First-principles data

Within PET-MAD (a learned potential), Si hopping along Si⁰-Si³⁺-O at a Si(001)/SiO2 interface, model B (entry 4: Si-Si 2.36 Å, Si-O-Si 134°) is found to have an energy of formation relative to the atom in the silicon crystal of 3.95 eV and a migration barrier of 0.616 eV.
oxygen on a monolayer of Rh on Pt(111) was studied in PET-MAD (a learned potential), where its adsorption energy of oxygen at a coverage of 1/4 ML equals -3.27 eV, its ΔE_ads(O, 1/4 → 1/2 ML) equals -2.96 eV, its differential O adsorption energy from 1/2 to 1 ML equals -2.17 eV and its perpendicular O vibrational frequency at 1/4 ML equals 446 cm⁻¹.
P hopping along Si³⁺-S(for O)-Si⁴⁺ at a Si(001)/SiO2 interface, model B (across 10: Si-O-Si 138°) with charge +1 was studied in HSE06, where its energy after the jump minus energy before equals 0.155 eV and its migration barrier equals 0.418 eV.
Within PET-MAD (a learned potential), the C diffusion hop along the Ge–O–Si⁴⁺ path with Ge on one Si⁴⁺ site in a-SiO2 (model A, across 31, ∠Si–O–Si = 142°) is found to have an energy of formation relative to the atom in the silicon crystal of 3.61 eV and an energy after the jump minus energy before of 0.718 eV.
Ge hopping along Si⁴⁺-O-Si⁴⁺ in amorphous SiO2, model E (across 31: Si-O-Si 133°) was studied in PET-MAD (a learned potential), where its energy of formation relative to the atom in the silicon crystal equals 3.98 eV and its migration barrier equals 0.199 eV.
Within LDA (SIESTA, on a learned potential's structure, single-ζ), the second structural variant of the Σ5 (100) twist boundary in molybdenum is found to have a specific grain boundary resistance of 0.7436 fΩ m².
Within HSE06 (our DFT code), O on Ti(0001) under -4.8% strain is found to have an adsorption energy of oxygen at a coverage of 1/4 ML of -6.49 eV and an adsorbate-induced work function change at 1/4 ML of -0.17 eV.
a Σ17(410) grain boundary in Cu with C at interstitial site 3 and S at the tight substitutional site was studied in PET-MAD (a learned potential), where its E_seg per defect equals -0.622 eV, its specific grain-boundary energy equals 0.199 J m-2 and its excess volume per unit grain boundary area equals 0.954 Å.
O2 on Zr(0001) with 3/4 ML O* was studied in PET-MAD (a learned potential), where its energy barrier for O2 dissociation equals 0.00 eV and its dissociative ΔE_ads of O2 equals -13.1 eV.
the Ru grain boundary on (10-13) with its loosely packed Ru atom replaced by O was studied in PET-MAD (a learned potential), where its E_seg per defect equals -0.15 eV and its excess volume per unit grain boundary area equals 0.721 Å.
a Σ13(320) grain boundary in Rh with S in hole 1 and Si for its roomy atom and S for its tight atom was studied in PET-MAD (a learned potential, grain ang: 15, relaxed ang: 11), where its E_seg per defect equals -1.33 eV, its specific grain-boundary energy equals -1.03 J m-2 and its excess volume per unit grain boundary area equals 1.97 Å.
Within r2SCAN (VASP, relaxed), the indium impurity neighbouring 7 Ge in a cavity of the amorphous Ti0.50Ge0.50 overlayer at its contact with the germanium substrate (site 1 of sample 4) is found to have an E_seg relative to the bulk of -0.0522 eV, an electron barrier height shift of -0.214 eV and a ΔV (doped − undoped) of 5.88 Å³.
Within r2SCAN (our DFT code), an O adlayer on a monolayer Re film atop Os on Pd(111) under an imposed strain of -2% (remark: may be unconverged) is found to have an adsorbate-induced work function change at 1/4 ML of 0.16 eV.
Within a tunnelling model on HSE06 with spin–orbit coupling, the boron dopant replacing silicon at site 8 of atomic plane 4 (coordinated by 4 Si) at the interface between silicon and amorphous Ti0.50Si0.50, wide sample 7 is found to have a common logarithm of the specific contact resistance ρc in Ω·cm² of -9.07.
B for Si in the film (site 7, with 4 Ti, 2 Ge and 2 Si as neighbours) at a contact of amorphous Ti0.33(Si,Ge)0.67 on Si0.5Ge0.5, sample 4 was studied in HSE06 with spin–orbit coupling, where its E_seg relative to the bulk equals -0.679 eV and its electron barrier height shift equals 0.00142 eV.
Within r2SCAN (VASP, relaxed), the Ga dopant occupying Si site 1 in layer 4 of an amorphous Ti0.50(Si,Ge)0.50 contact to Si0.5Ge0.5 (1 Ge and 3 Si nearest neighbors, sample 3) is found to have an E_seg relative to the bulk of -0.0795 eV, an electron barrier height shift of 0.594 eV and a ΔV (doped − undoped) of -2.65 Å³.